Simulation summary

r2SCAN+rVV10 gives Li2PaSnCl8 in No. 2 an occupation n_3p per Cl atom of 5.4 and a chlorine 3p band centre (filled states only, valence band top at zero) of -3.99 eV. r2SCAN+rVV10 predicts that La4RuBi2 in No. 139 has an occupation n_5d per La atom of 2.1, an EF-referenced center of mass of the occupied La 5d partial DOS of -2.21 eV, an occupation n_4f per La atom of 0.2, an EF-referenced center of mass of the occupied La 4f partial DOS of -1.89 eV, an occupation n_4d per Ru atom of 7.2 and an EF-referenced center of mass of the occupied Ru 4d partial DOS of -2.87 eV. r2SCAN meta-GGA predicts that Hf2V4Zn3C3 in No. 15 has an occupation n_2p per C atom of 3.3 and an EF-referenced center of mass of the occupied C 2p partial DOS of -4.24 eV. r2SCAN+U gives LaUPu2O8 in No. 47 an occupation n_2p per O atom of 4.7 and an oxygen 2p band centre (filled states only, valence band top at zero) of -3.19 eV. r2SCAN meta-GGA gives Y2MgGa in No. 123 an occupation n_4d per Y atom of 2.3, an EF-referenced center of mass of the occupied Y 4d partial DOS of -1.54 eV, an occupation n_4s per Ga atom of 1.2, an EF-referenced center of mass of the occupied Ga 4s partial DOS of -6.36 eV, an occupation n_4p per Ga atom of 2.4 and an EF-referenced center of mass of the occupied Ga 4p partial DOS of -1.93 eV. r2SCAN meta-GGA gives YNiAl2 in Pnma an occupation n_4d per Y atom of 2.2, an EF-referenced center of mass of the occupied Y 4d partial DOS of -2.21 eV, an occupation n_3d per Ni atom of 8.9, an EF-referenced center of mass of the occupied Ni 3d partial DOS of -2.23 eV, an occupation n_3p per Al atom of 2.3 and an EF-referenced center of mass of the occupied Al 3p partial DOS of -2.91 eV. r2SCAN meta-GGA predicts that Ag3SbO4 in No. 91 has an occupation n_2p per O atom of 5.1 and an oxygen 2p band centre (filled states only, valence band top at zero) of -3.64 eV. r2SCAN+rVV10 gives K4PaNp3S8 in No. 166 an occupation n_5f per Np atom of 4.2, an EF-referenced center of mass of the occupied Np 5f partial DOS of -1.27 eV, an occupation n_3p per S atom of 4.7 and an EF-referenced center of mass of the occupied S 3p partial DOS of -4.04 eV.